{"formula": "ordered In₀.₁₂₅Al₀.₈₇₅N", "sg": "Cm", "case": "aluminum-site vanadium, chemically ordered alloy, 4b site, 4 N neighbors, mean bond length 1.90 Å", "xc": "DFT-r2SCAN", "m_loc(V), q = -1, PAW-sphere projection [Bohr magnetons]": 2.34}